With transition-state theory on optB88-vdW//r²SCAN+rVV10, we obtain for the reaction MoOF3* + H2 → MoHF3(OH)* on a-HfO2 (6.7 OH/nm²) bearing O-MoOF3* from O-H* + MoOF4 → O-MoOF3* + HF (surface cell area 1.19 nm², p = 10 Pa) (remark: not checked against measurements; one patch of a glass that a learned potential made; the precursor's own reaction is doubtful; the product can fall back, so it assumes a further step that takes 1 s; with estimated vibrations) a log10 of the net rate per site in s⁻¹, ignoring competing reactions (150 °C) of -20.2, a log10 of the net rate per site in s⁻¹, ignoring competing reactions (250 °C) of -18.3, a log10 of the net rate per site in s⁻¹, ignoring competing reactions (350 °C) of -17.0 and a log10 of the net rate per site in s⁻¹, ignoring competing reactions (450 °C) of -16.0.